Formula & Space group & Case & Theory & Remark & Result \\
\hline
Heusler FeCo2Ge & Fm-3m & Ga substituting for Co, 1 in 16 & DFT (PBEsol) & - & DOS within ~0.4 eV of E$_{F}$ 1.062 states/eV per atom; spin polarization ratio near the Fermi energy -64.54 %; total spin moment per cell 41.51 Bohr magnetons; highest spin moment of any atom 2.800 Bohr magnetons \\
CsRbCaCl4 & I4mm & (100) surface, 8.0 Å film & r2SCAN meta-GGA & - & surface energy γ 0.2 J/m2 \\
(100)-oriented ordered Mg$_{0.5}$Cd$_{0.5}$S surface & #33 & 10.6-Å-thick slab & HSE06 hybrid DFT & - & mean NN distance 2.419 angstrom; geometric slab thickness excluding atomic radii 8.674 angstrom; minimum distance between any two atoms 2.324 angstrom \\
Sc$_{3}$RhAl$_{3}$Sn$_{2}$ & #189 & - & DFT (PBEsol) & - & enthalpy of formation -0.7 eV atom⁻¹ \\
Ni$_{2}$AgCuIn$_{2}$ & #156 & - & DFT-LDA & - & DOS within ~0.2 eV of E$_{F}$ 0.470 states/eV per atom \\
AgCuTl$_{2}$Cl$_{6}$ & #139 & Ge substituting for Tl (Ge$_{Tl}$), substituted fraction x = 1/8 & PET-OMAD-S (machine-learned potential) & doubtful: the cell's symmetry or starting geometry may have kept it from a lower structure & ΔE$_{sub}$ 1.4 eV \\
MgSnN2 & Pna21 & (100) surface, 11.8 Å film & HSE06 hybrid DFT & - & VBM depth below vacuum 5.3 eV \\
Ti$_{6}$Pt$_{7}$Al$_{16}$ & #225 & - & r2SCAN+SOC & - & DOS within ~0.4 eV of E$_{F}$ 0.287 states/eV per atom \\